1. Ti11Ba4O26 [P1, No. 1], neutral vacancy on the Ti sublattice, Wyckoff 1a, (x, y, z) = (0.12, 0.87, 0.32), Ti-rich chemical potentials: DFT (r2SCAN) E_form 11.27 eV
2. Pb3CuHf5 [P63/mcm, No. 193], neutral vacancy on the Pb sublattice, Pb-rich: DFT (r2SCAN) (remark: ends as Cu on Pb's site beside a vacancy of Cu) E_form 1.15 eV
3. In3Sr5 [I4/mcm, No. 140], neutral vacancy on the Sr sublattice, Wyckoff 4c, x = 0, y = 0, z = 0, strontium-rich: DFT (r2SCAN) (remark: ends as In on Sr's site beside a vacancy of In) E_form 1.08 eV
4. L10-ordered GaMn, neutral vacancy on the Ga sublattice, Ga-rich: DFT (r2SCAN) (remark: ends as Mn on Ga's site, 4.8 Å from a vacancy of Mn) E_form 1.44 eV
5. SnTiO4 [Cmmm, No. 65], neutral vacancy on the Sn sublattice, Sn-rich: DFT (r2SCAN) E_form 9.89 eV
6. AlFe2B2 [Cmmm, No. 65], neutral vacancy on the Al sublattice, Al-rich: DFT (r2SCAN) (remark: ends as Fe on Al's site, 4.8 Å from a vacancy of Fe) E_form 1.89 eV
7. PdNi3Si4 [P21/m, No. 11], neutral vacancy on the Pd sublattice, Pd-rich: DFT (r2SCAN) (remark: ends as Ni on Pd's site beside a vacancy of Ni) E_form 1.93 eV
8. monoclinic Co2NiSe4 [C2/m, No. 12], neutral vacancy on the Co sublattice, Co-rich: DFT (r2SCAN) (remark: ends as Ni on Co's site, 4.4 Å from a vacancy of Ni) E_form 0.16 eV